Simulation summary

Compound, Space group, System, Method, Remark, Result
gas-phase reaction MoI3 + SiH4 → MoHI2 + SiH3I, -, -, PBE0-D3(BJ), -, magnitude of the transition state's imaginary frequency 217 cm-1; Si-H distance in the transition state (breaking bond) 1.709 Å; Mo-I distance in the transition state (breaking bond) 2.749 Å; Mo-H distance in the transition state (forming bond) 1.758 Å; I-Si distance in the transition state (forming bond) 2.870 Å
"splitting of surface-bound C₂H₅ into surface-bound CH₃CH and one hydrogen adatom on the nickel/silicon-terminated (010) face of NiSi (b the shortest axis, c the longest)", -, -, harmonic transition-state theory on r2SCAN+rVV10//rev-vdW-DF2, the same calculation in rev-vdW-DF2 missed its lab check on barriers, "log10 of the forward rate constant in s⁻¹ (200 °C) 0.0; log10 of the forward rate constant in s⁻¹ (300 °C) 2.3; log10 of the forward rate constant in s⁻¹ (400 °C) 4.0; log10 of the backward rate constant in s⁻¹ (300 °C, per site at unit coverages) 0.5"
clean Ru(0001), -, "bis(cyclopentadienyl)ruthenium adsorbed on a full inhibitor layer of butylphosphonic acid (bound by BuPO3H2 → PC4H10O3* + ½ H2; 5.7 per nm²), 1.57 nm² cell", r2SCAN+rVV10, the reference layer relaxed to a lower form, shortest distance from the molecule's H to an inhibitor's H 2.16 Å; height of the precursor's Ru above the undisturbed layer's top heavy atom 2.2 Å; net Bader charge of the adsorbed molecule 0.01 e
In at the coincidence-site-lattice (CSL) interface of Cu(111) and trigonal Ta₂N(0001) with Ta termination, -, "substituting for Cu 1.0 Å from the interface plane, one solute atom per 0.72 nm², matched at 13:9 surface cells, rotated by 13.9°, Ta2N strained by -1.2% and -1.2%", r2SCAN meta-GGA, "not checked against measurements; an idealized interface, with no sites tried inside the Ta2N", segregation energy from a substitutional site in bulk Cu (negative if bound) -0.01 eV
alpha-Ge, -, As interstitial, HSE06 hybrid DFT, a lower state may be missing; a further charge may be stable; this method missed its lab check, highest stable charge 1 e; lowest stable charge -1 e
beta-Ga₂O₃, -, "C replacing O next to Cl replacing O, charge -1, on the O site with 4 Ga at 1.87 to 2.07 Å and the O site with 3 Ga at 1.84 to 1.94 Å, atom: Cl with 3 Ga at 2.20 to 2.50 Å and 2 O at 2.79 Å, part of the defect", HSE06 ΔSCF on r2SCAN geometries, "such values missed their lab check, which had only other elements", core-level Cl 2p binding-energy shift (relative to Cl on O's site at charge +1) -1.29 eV
amorphous InGaZnO₄ cooled from the melt at 3 K/ps, -, "O atom (bonded to 2 In, 1 Ga and 1 Zn at 1.87 to 2.36 Å), defect-free, quenched sample 3", LAK on r2SCAN geometries, such values missed their lab check; a learned potential made the glass, quadrupole coupling C_Q of ¹⁷O 4.41 MHz
one niobium atom incorporated on the scandium sublattice of Al₃Sc at 2.6 Å below the Al/Sc-terminated (111) face, -, -, RPBE on rescaled rev-vdW-DF2 geometries, the same calculation in rev-vdW-DF2 missed its lab check on pure metals, "substitution energy (Nb taken from solid Nb, Sc returned to solid Sc) 0.28 eV; segregation energy (from the like site 4.9 Å deep, negative if this site is favored) -0.19 eV"
an N vacancy near the interface of Si3N4 on Si(001), -, "3.3 Å into the amorphous Si3N4 from interface 2, at a site bonded to 3 Si, Fermi level at the VBM of Si, against N2 molecules", HISS, one site in one model; not checked against measurements, formation energy (charge 0) 4.41 eV; formation energy (charge -1) 4.64 eV
a CuInP2S6-type monolayer of CuInP2S6, -, "in a form with no polar shift, on its own relaxed lattice", r2SCAN meta-GGA, not checked against measurements, energy relative to the polar form 296.45 meV per 10-atom cell
wurtzite AlN with La on 16.7% of the cation sites, -, "(0001) film at +3% biaxial strain, one quasi-random Al40La8N48 cell, single domain", r2SCAN+rVV10, not checked against measurements, "piezoelectric constant e33 1.69 C/m²; piezoelectric constant e31 -0.43 C/m²; piezoelectric constant e15 -0.37 C/m²; piezoelectric constant e31,f of a clamped film -1.05 C/m²"
"polar orthorhombic (Pca21) ZrO2 with Ge on 6.25% of the cation sites, with the dopants filling adjacent cation planes in turn, normal to the polar phase's b axis", -, "stress-free, Zr30Ge2O64 cell, uniform polarization reversal through the tetragonal structure", HSE06 on r2SCAN+rVV10 geometries, -, calculated band gap (at the transition state) 5.62 eV
GeSi3, P-4m2, "Cd on Si's site, an ordered alloy, on the 2g site with 2 Si + 2 Ge neighbours at a mean 2.38 Å", HSE06 hybrid DFT, this charge state isn't settled, "distance from the Cd atom to its nearest neighbour, Si (charge +1) 2.48 Å; displacement of the Cd atom from the lattice site (charge +1) 0.12 Å"
the reaction Mo((CH3)3CN)2(N(CH3)2)2* → Mo(CH3C(CH2)(CH3)N)((CH3)3CN)(N(CH3)2)2* + H* on Mo/N-terminated β-Mo2N(001), -, -, r2SCAN+rVV10//rev-vdW-DF2, the same calculation in rev-vdW-DF2 missed its lab check; the program warned about an electronic state, activation barrier from the adsorbed reactant 0.77 eV; energy of the transition state relative to the gas-phase reactant -5.46 eV
perovskite-phase SrTiO₃ with La occupying 1 of the Sr sites and Al occupying 1 of the Ti sites in 8 formula units, -, "one quasi-random cell, stress-free, space group P1, pseudocubic axes a ≤ b ≤ c, single domain at 0 K and fixed strain", r2SCAN+rVV10 with PBEsol's Born charges and ε∞, "this method missed its lab check; the cell is polar, so this may be a frozen ferroelectric's response; omits the quantum motion that keeps real SrTiO3 non-polar", lowest principal static permittivity 215; middle principal static permittivity 247; highest principal static permittivity 385
a-InGaO (In:Ga = 1:1), -, "In atom (bonded to 6 O; to 5 O without the defect; 3.22 Å from the defect) at an O vacancy holding one H (charge +1; as H on metal; the missing O was bonded to 1 In and 2 Ga; nearest metals Ga at 1.7 Å, In at 2.2 Å, Ga at 2.8 Å, In at 3.4 Å and Ga at 3.6 Å)", r2SCAN meta-GGA, "not checked against measurements; a learned potential made the glass; includes a lasting rearrangement of the glass; without the cell's charged background, about 0.2 eV higher per unit of positive charge; with the core hole its sign may differ", initial-state In 1s binding-energy shift (relative to its element's mean in the defect-free film) 0.05 eV; initial-state In 1s binding-energy shift (relative to the same atom without the defect) -0.38 eV
beta-Si₃N₄, -, "Ge replacing Si next to P replacing Si, charge +1, atom: N with 1 P at 1.64 Å, 1 Si at 1.77 Å and 1 Ge at 1.88 Å, 1.6 Å from the defect", r2SCAN meta-GGA, -, Bader charge of N (ground state) -2.08 e; change in the Bader charge of N (from the perfect crystal) 0.25 e
aqueous equilibrium [Cu(H2O)6]²⁺ + P2O7⁴⁻ ⇌ [Cu(P2O7)(H2O)3]²⁻ + 3 H2O, -, "ligand, in any protonation state: pyrophosphate", r2SCAN-D4/SMD//B3LYP-D4 with 12 explicit outer waters, the same calculation in ωB97M-V/SMD missed its lab check; the method's mean absolute error on like measurements is 1.9 log units, log10 of the binding constant at 25 °C 16.2
amorphous indium gallium zinc oxide with an atomic ratio of In:Ga:Zn = 5:1:6, -, "O atom (bonded to 2 In and 2 Zn; 3.16 Å from the defect) at an O vacancy holding one H (charge +1; as H on metal; the missing O was bonded to 1 In and 3 Zn; nearest metals Zn at 1.8 Å, In at 2.1 Å, Zn at 2.4 Å, Zn at 2.4 Å and In at 3.6 Å)", HSE06 on r2SCAN geometries, such values missed their lab check; a learned potential made the glass, quadrupole coupling C_Q of ¹⁷O 2.25 MHz
"IrSi(011) surface reaction cyclo[CH₂CH₂CH₂CH₂CH₂]* → cyclo[CH₂CH₂CH₂CH₂CH]* + H* (silicon termination, unit cell with b < a < c)", -, -, harmonic transition-state theory on optB88-vdW//rev-vdW-DF2, the same calculation in rev-vdW-DF2 missed its lab check on barriers, "log10 of the forward rate constant in s⁻¹ (200 °C) 1.5; log10 of the forward rate constant in s⁻¹ (300 °C) 3.4; log10 of the forward rate constant in s⁻¹ (400 °C) 4.6; log10 of the backward rate constant in s⁻¹ (300 °C, per site at unit coverages) 0.7; log10 of the reaction probability per collision from the gas (300 °C) -7.7"
SiH₃SiHSiH₃* → SiH₃SiH* + SiH₃* on Co/Si-terminated CoSi₂(110), -, -, harmonic transition-state theory on optB88-vdW//rev-vdW-DF2, "the same calculation in rev-vdW-DF2 missed its lab check on barriers; an adsorbate has partly split; the barrier may be far too high, as the path may not begin at the reactant's lowest pose; no saddle, as the path falls straight to the products", log10 of the forward rate constant in s⁻¹ (200 °C) 7.5; log10 of the forward rate constant in s⁻¹ (300 °C) 8.6; log10 of the forward rate constant in s⁻¹ (400 °C) 9.3
process SiFBrI(g) + e⁻ → SiFBr(g) + I⁺(g) + 2e⁻, -, -, B2GP-PLYP-D3(BJ)//ωB97X-D3(BJ), not checked against measurements, thermochemical threshold energy at 0 K 11.64 eV
amorphous indium gallium zinc oxide with an atomic ratio of In:Ga:Zn = 4:2:3, -, "In atom (bonded to 5 O; to 6 O without the defect; 2.56 Å from the defect) at an O vacancy holding two H (charge 0; as two H on metals; the missing O was bonded to 4 In; nearest metals In at 2.1 Å, In at 2.2 Å, In at 2.6 Å, In at 2.6 Å and In at 3.3 Å)", r2SCAN meta-GGA, "such values missed their lab check, which had only other elements; a learned potential made the glass; the sign means little, as η is near 1", quadrupole coupling C_Q of ¹¹⁵In -285 MHz; field-gradient asymmetry η 1
gas-phase reaction SiMe3(NHiPr) → SiMe3(NH2) + propene, -, -, transition-state theory on ωB97M(2)//PBE0-D3(BJ), not checked against measurements, log10 of the high-pressure rate constant in s⁻¹ (200 °C) -19.2; log10 of the high-pressure rate constant in s⁻¹ (300 °C) -13.6; log10 of the high-pressure rate constant in s⁻¹ (400 °C) -9.6
diamond cubic Si, Fd3̄m, "monovacancy next to an O interstitial, charge +1, spin 1/2, about C2v symmetry, nucleus: Si with 4 Si at 2.36 Å, 5.74 Å from the atom with the most spin, mean of 4 alike", HSE06 hybrid DFT, -, net spin on the atom (in its Voronoi cell) 0.011 electrons; net s spin on the atom (in its PAW sphere) 0.001 electrons; net p spin on the atom (in its PAW sphere) 0.004 electrons
B3-type AlN with Sc at 4.17% cation-site occupancy, -, "stress-free, one quasi-random Al46Sc2N48 cell", r2SCAN meta-GGA, the same calculation in HSE06 missed its lab check, calculated band gap (counting any defect levels) 3.92 eV
reaction Hf(N(CH3)2)2(NH2)* → Hf(N(CH3)2)2(NH)* + H* on Hf/N-terminated HfN(100), -, -, harmonic transition-state theory on optB88-vdW//rev-vdW-DF2, "the same calculation in rev-vdW-DF2 missed its lab check on barriers; the program warned about an electronic state; the barrier may be too low, as DFT didn't follow the whole path", "log10 of the forward rate constant in s⁻¹ (200 °C) 6.0; log10 of the forward rate constant in s⁻¹ (300 °C) 7.2; log10 of the forward rate constant in s⁻¹ (400 °C) 8.0; log10 of the backward rate constant in s⁻¹ (300 °C, per site at unit coverages) -0.7"
the gas-phase reaction YCl2(NEt2) → YCl2 + NEt2, -, -, a collision-limit estimate on r2SCAN-D4//PBE0-D3(BJ), not checked against measurements, log10 of an upper bound on the high-pressure rate constant in s⁻¹ (200 °C) -19.4; log10 of an upper bound on the high-pressure rate constant in s⁻¹ (300 °C) -12.7; log10 of an upper bound on the high-pressure rate constant in s⁻¹ (400 °C) -7.9
reactant complex (RC) of the protolysis ScCl₃(g) + HCOOH(g) → Sc(HCOO)Cl₂(g) + HCl(g), -, singlet, PBE0-D3(BJ)//ωB97X-D3(BJ), not checked against measurements, enthalpy at 298 K relative to the separated reactants -152.1 kJ/mol
O vacancy near the monoclinic-HfO₂(001)/amorphous-SiO₂ interface, -, "0.6 Å into the amorphous SiO2 from interface 2, at a site bonded to 1 Hf + 1 Si", r2SCAN meta-GGA, one site in one model; not converged with the cell's size; the same calculation in HSE06 missed its lab check, effective correlation energy U (charge +1) -0.77 eV
pseudomorphic Fe on Pt(100), -, -, rev-vdW-DF2, the same calculation in r2SCAN+rVV10 missed its lab check on wetting, "energy per atom to add monolayer 1 from the unstrained bulk metal (negative if it wets) 0.05 eV; energy per atom to add monolayer 2 from the unstrained bulk metal 0.08 eV; energy per atom to add monolayer 3 from the unstrained bulk metal -0.04 eV; change in surface energy from the first monolayer, against the bulk metal 0.11 J/m²; binding energy per atom of the first monolayer against free atoms (positive if bound) 4.98 eV; energy per atom to bury the first monolayer under the substrate's top layer -0.84 eV"
Ru(0001)/a-Al₂O₃/Ru(0001), -, O atom (bonded to 1 Al at 1.75 Å and 3 Ru at 2.07 to 2.23 Å; 1.5 Å outside the electrode's outer plane) in a stack, LAK ΔSCF on r2SCAN geometries, "atoms' shifts narrowly missed their lab check; one small model of the interface; the stack has a lower, rebuilt form; the shift's zero is unsure by a few tenths of an eV", core-level O 1s binding-energy shift (relative to the mean line 3 to 5.5 Å from the metal in the amorphous Al2O3) -1.03 eV